| compound | symmetry | theory | hole effective mass mh* harmonically averaged over directions [m_0] |
|---|---|---|---|
| orthorhombic SiS2 | Ibam, orthorhombic | PBE+D2 | 1.531 |